[SG4] cubic Ti12Zn3Sn in Im-3m: N(E) within ~0.4 eV of E_F = 1.159 states/eV per atom, enthalpy of mixing ΔH_mix from the Pm-3m end members Ti3Sn and Ti3Zn = -5.536 meV per atom
[rev-vdW-DF2] alpha-Ta2C in P-3m1, Si substituting for C, 1 in 9: N(E) within ~0.4 eV of E_F = 0.336 states/eV per atom
[TASK] Co2Ni6SiGe3 in Pm, neutral Si-on-Co antisite (next to 3 Ge, 8 Ni and 2 Si), 24-atom cell: N(E) within ~0.4 eV of E_F = 0.429 states/eV per atom
[DFT-HSE06] rhombohedral SrPdZnGa in R3m, neutral Pd-on-Ga antisite, 32-atom cell: N(E) within ~0.4 eV of E_F = 0.381 states/eV per atom
[PBEsol+SOC] rock-salt UAs, La replacing U, 1 in 16: N(E) within ~0.4 eV of E_F = 2.455 states/eV per atom, total spin magnetic moment of the cell = 26.42 Bohr magnetons, largest single-site spin moment (m_max) = 1.630 Bohr magnetons, maximum absolute local orbital moment = 2.499 Bohr magnetons
[AM05] tetragonal SrAu2ZnGa in I-4m2: N(E) within ~0.4 eV of E_F = 0.454 states/eV per atom
[DFT (LDA)] NiAs-type SnCu in P63/mmc, Ag replacing Sn, 1 in 16: N(E) within ~0.4 eV of E_F = 0.327 states/eV per atom
[r2SCAN+SOC] Cu3Au-type PtCu3, Bi replacing Cu, 1 in 24: N(E) within ~0.4 eV of E_F = 0.322 states/eV per atom
[DFT-r2SCAN] orthorhombic ordered Sr0.5Ca0.5PtSi0.5Ge2.5 in Amm2: N(E) within ~0.4 eV of E_F = 0.307 states/eV per atom, enthalpy of mixing ΔH_mix from the Amm2 end members Sr2Pt2SiGe5 and Ca2Pt2SiGe5 = 0.575 meV per atom
[r2SCAN+D3(BJ)] hexagonal CaMg6Zn6 in P6/mmm, neutral Mg vacancy defect (12-fold site), 39-atom cell: N(E) within ~0.4 eV of E_F = 0.323 states/eV per atom
[SG4] tetragonal Ca2Ir3ZnGa4 in P-4m2: N(E) within ~0.4 eV of E_F = 0.464 states/eV per atom
[r2SCAN+SOC] trigonal Ti4CP2N in P-3m1: N(E) within ~0.4 eV of E_F = 0.407 states/eV per atom
[HISS] tetragonal FeAlSi in I4mm, neutral Si vacancy defect, 27-atom cell: N(E) within ~0.4 eV of E_F = 0.198 states/eV per atom, spin polarisation near the Fermi level = -35.97 %, total spin magnetic moment of the cell = 8.561 Bohr magnetons, largest single-site spin moment (m_max) = 1.671 Bohr magnetons
[DFT-PBEsol] tetragonal Ca2Zn4AlGe3 in P-4m2, neutral interstitial Al, 40-atom cell: N(E) within ~0.4 eV of E_F = 0.234 states/eV per atom
[DFT-r2SCAN] BaPd5Ga2 in Immm: N(E) within ~0.4 eV of E_F = 0.298 states/eV per atom
[HSE12s] rhombohedral La8P3NTe4 in R-3m: N(E) within ~0.4 eV of E_F = 0.329 states/eV per atom